DFT results

crystal; space group; case; functional; remark; result
an extra Au atom in amorphous Pd80Si20; -; relaxed from the largest voids, mean over sites; DFT (r2SCAN); "not checked against measurements; a learned potential made the glass; other atoms move most in some hops"; dissolution energy at the saddle point of the lowest-barrier hop, relative to bulk Au 1.53 eV
hexagonal La2O3; P-3m1; Zr on La's site next to a vacancy of La, charge -2, atom: O with 3 La at 2.29 to 2.33 Å, 2.5 Å from the defect; DFT (r2SCAN); -; "QTAIM atomic charge of O in the ground state -1.33 e; change in O Bader charge relative to the perfect crystal 0.03 e"